Hf₂S₃Se (space group #156), under 2 GPa pressure by optB88-vdW => electron effective mass m* 0.50 m₀
Mg₂SiO₄ (space group #164), +2% strain along the [0001] axis, no transverse cell relaxation by DFT (PBEsol) => electron effective mass m* 0.40 m₀
Ga₂In₃P₅ (space group #160), (0001)-plane biaxial strain: -3% by DFT (PBEsol) => electron effective mass m* 0.08 m₀
Mg₄Se₃Te (space group #156) by mBJ => electron effective mass m* 0.27 m₀
Ti₂ZrHfO₈ (space group #6), biaxially strained by +1.6% in the (001) plane, cell otherwise fixed by PBE+U => electron effective mass m* 1.06 m₀
SiGe5N8 (space group Pm) by DFT (r2SCAN) => electron effective mass m* 0.29 m₀
MnRbSb (space group #129), (001)-plane biaxial strain: +3% by DFT (PBEsol) (remark: doubtful) => electron effective mass m* 1.50 m₀
InGaAl2S5O (space group P1), +3% biaxial strain in the (001) plane, other dimensions held by DFT (PBEsol) => electron effective mass m* 0.18 m₀
TaAg₃Se₂Te₂ (space group #35) by PBE+SOC (remark: doubtful) => electron effective mass m* 1.04 m₀
AlGaMgO₄ (space group #74), (001)-plane biaxial strain: -2% by DFT (PBE) => electron effective mass m* 0.33 m₀
ZnSn₂O₃ (space group #12) by DFT (r2SCAN) (remark: doubtful) => electron effective mass m* 0.54 m₀
PtSe2, sheet, -1.2% uniaxial strain in its plane, at right angles to a shortest lattice vector by DFT (PBE) (remark: doubtful: the k-points may have missed a band edge, or a crossing of bands) => electron effective mass m* 0.29 m₀